First-principles data

Calculations on a single Rh adatom at a densely packed step edge of V(110) with RPBE (remark: the same calculation in r2SCAN+rVV10 missed its lab check on barriers; the adatom is metastable, as it's lower once it enters or rearranges the surface) yield a hop barrier for an adatom attached at the step's foot, moving along the step of 0.380 eV, an energy barrier for an adatom at the upper step edge to hop down to the lower terrace of 1.366 eV and an energy barrier for an adatom at the upper step edge to descend by exchange with a step-edge atom of 0.453 eV.

Calculations on the aqueous cleavage of the Zn-O bond of Zn(OH)(H2O)2-OZn(OH)(H2O)2 (a cluster model of an oxide of In, Ga, Zn or Sn, such as IGZO or ITO) by oxalic acid (3 further explicit waters, etchant at 1 mol/L, a path on which the metal first binds the new group) with ωB97M-V/SMD//B3LYP-D4 (remark: this method missed its lab check; no saddle was found, so a constrained structure stands in for it; includes the metal's uptake of water; the metal may hold too few waters; forms with a further bridge, which can be much lower, were left out) yield a TS2 electronic energy referenced to the free reactants (Zn-O bond-forming step) of -155.6 kJ mol⁻¹.

Calculations on the band of the bend of SiH bonded to three Si (2 modes per cell) beside the reacting site before the step H2O(g) → OH* + H* (at two bonded surface atoms (bare Si and bare Si)) on otherwise H-terminated Si(110) (cell area 1.3 nm²) with r²SCAN+rVV10 yield a lower end of the band's harmonic frequency range of 619 cm-1 and a max. harmonic freq. in the band of 632 cm-1.

Calculations on gaseous GeH2Et (name: ethyldihydridogermanium) with G0W0@ωB97X-D3(BJ)//ωB97X-D3(BJ) (remark: not checked against measurements) yield an electron binding energy of occupied level 1, numbered downward from the highest with degenerate levels taken together of 8.2 eV, an electron binding energy of occupied level 2, numbered downward from the highest with degenerate levels taken together of 10.7 eV, an electron binding energy of occupied level 3, numbered downward from the highest with degenerate levels taken together of 11.0 eV, an electron binding energy of occupied level 4, numbered downward from the highest with degenerate levels taken together of 11.8 eV, an electron binding energy of occupied level 5, numbered downward from the highest with degenerate levels taken together of 12.0 eV and an electron binding energy of occupied level 6, numbered downward from the highest with degenerate levels taken together of 13.0 eV.

Calculations on intact adsorbed AlMe2(OiPr) on H-covered Ru(0001) (θ = 1 ML, fcc sites) (adsorption density 0.99 nm⁻²) with r²SCAN on r²SCAN+rVV10 geometries (remark: at best metastable, as a reacted form is lower) yield a work function with the adsorbate present of 4.94 eV.

Calculations on an O atom (bonded to 2 Ga and 2 Zn; to 1 Ga and 2 Zn without the defect; 1.78 Å from the defect) at an O vacancy (charge +2; the missing O was bonded to 1 In, 2 Ga and 1 Zn; nearest metals In at 2.0 Å, Ga at 2.0 Å, Zn at 2.2 Å, Ga at 2.4 Å and Ga at 3.4 Å) in a-InGaZnO (In:Ga:Zn = 2:3:1) with r2SCAN meta-GGA (remark: such values missed their lab check; a learned potential made the glass; includes a lasting rearrangement of the glass) yield a ¹⁷O quadrupole coupling constant (C_Q) of -3.01 MHz and an asymmetry ηQ of the quadrupole coupling tensor of 0.73.

Calculations on monoclinic Hf0.75Zr0.25O2, space group P21/c, doped with barium (3.12% of cation sites) and containing 1.56% compensating oxygen vacancies (stress-free, Hf23Zr8BaO63 SQS supercell, one configuration) with HSE06 on r²SCAN+rVV10 geometries (remark: not checked against measurements) yield a ΔE relative to the polar Pca2_1 phase of -49.4 meV per formula unit.

With PBEsol ΔSCF on r²SCAN+rVV10 geometries, we obtain for a surface Ge atom (bonded to 3 Ge, and to P of the adsorbate; 0.5 Å below the adsorbate-free surface's top heavy atom) beside reacted PCl3 (split into Cl2P (on Ge) and Cl (on Ge)) on Ge(100)-p(2×2) (clean, buckled dimers) (adsorption density 0.78 nm⁻²) (remark: its lab check passed, but had no case like this; a 3p hole stands in for the 3d one; other products may be lower) a Ge 3d5/2 binding energy (referenced to the vacuum level of the adsorbate-free surface, calibrated to one measured line) of 33.98 eV and a Ge 3d5/2 core-level shift with respect to the substrate line of 0.15 eV.

Calculations on a neutral Al atom on Si's site in H/Si(001)-(2×1) surface (2.36 nm² supercell) with r²SCAN+rVV10 (remark: its k-points omit Γ, so the gap may be too wide) yield a calculated slab band gap with Al in the top atomic layer of 0.12 eV, a calculated gap of the thin slab with its surface states (with Al in the third atomic layer (between the dimer rows)) of 0.06 eV, a calculated gap of the thin slab with its surface states (with Al in the third atomic layer (under a dimer row)) of 0.09 eV and a calculated gap of the thin slab with its surface states (with Al in the fourth atomic layer (under a dimer row)) of 0.07 eV.

Calculations on the O atom (of those within 4 Å) whose 1s level changes most at an O vacancy (charge 0) in amorphous In-Ga-Zn oxide (In:Ga:Zn = 2:1:1) with HSE06 on r²SCAN geometries (remark: such values missed their lab check; a learned potential made the glass; some sites may ionize in a larger cell; some sites include a lasting rearrangement of the glass) yield a mean abs(C_Q) of ¹⁷O over 3 sites coordinated by 3 In of 4.38 MHz, an absolute value of C_Q(¹⁷O), averaged over the 3 sites with 3 In + 1 Zn coordination of 2.55 MHz, a mean abs(C_Q) of ¹⁷O over 3 sites coordinated by 4 In of 2.40 MHz and an average of abs(C_Q) for oxygen-17 over the 3 sites where it is bound to 1 In, 1 Ga and 2 Zn of 2.32 MHz.

With DD-r²SCAN, we obtain for Sb on Cd's site in zinc-blende CdTe (space group F-43m) (net spin 0 μB at charge +1 and 1 μB at charge 0) an offset ΔQ of the potential energy curve minima for charge states +1 and 0 of 10.92 amu^½ Å and a largest atom displacement on changing charge state, +1/0 of 0.80 angstrom.

With harmonic transition-state theory on RPBE//rev-vdW-DF2, we obtain for the reaction TiF4* → TiF3* + F* on Si-terminated C54-TiSi2(111) precovered with 17.6 H per nm² (1.36 nm² cell) (remark: the layer has a lower arrangement that the search missed; the surface itself rearranges; the layer rearranges into a higher form than its reference, and a lower one may exist; the search may have missed a lower arrangement of the layer; may include a further rebuilding of the surface; may be too fast, as any rise to the separated fragments isn't counted) a log10 of the reactive uptake coefficient at 300 °C, excluding site blocking by the layer of -16.2.